Computed values

HfCa4Ba2O8 (space group No. 139) by HSE -> highest Γ-point phonon frequency of the simulation cell 604.0 1/cm
TeCl (space group No. 12) by HSE06+D3(BJ) -> highest Γ-point phonon frequency of the simulation cell 325.5 1/cm
ZnHgCd2SeS3 (space group No. 25) by HSE -> highest Γ-point phonon frequency of the simulation cell 296.5 1/cm, E_mix (ref. Cd2HgZnSe4 and Cd2HgZnS4, both Pmm2) 6.225 meV atom⁻¹
BiLiRbCs (space group No. 11) by r2SCAN+D3(BJ)-ATM -> highest Γ-point phonon frequency of the simulation cell 426.6 1/cm